First-principles data

crystal	space group	system	functional	remark	on-site IFC of Si (softest axis) [eV/Å²]	on-site IFC of Si (intermediate axis) [eV/Å²]	maximum principal value of the onsite force-constant tensor Φii of the silicon atom [eV/Å²]
ZnTe	F-43m	Si on Te's site, charge -2	HSE	its small supercell probably lowers the symmetry	11.3	11.5	11.5